- interstitial H atom near the interface of a Si₃N₄ layer on Si(001), depth 0.3 Å in Si (interface 2), bonded to 1 N in charge state +1 and to 1 Si in charge state -1: HISS (remark: one site in one model; shallow levels aren't counted) stable charge state at the Si VBM 1 e, stable charge state at the Si CBM -1 e